First-principles data

With r²SCAN+rVV10, we obtain for the reaction O-H* + (O)2SiHCl* → (O)3SiH* + HCl (later ligand exchange; following O-H* + SiHCl3 → O-SiHCl2* + HCl and then O-H* + O-SiHCl2* → (O)2SiHCl* + HCl; the grafted Si is bonded to two O of the surface) on amorphous SiO2 with 4.1 OH per nm² (1.45 nm² cell) (remark: may be largely strain; one patch of a glass that a learned potential made) a d(Si-O) of the new bond, product of 1.66 Å.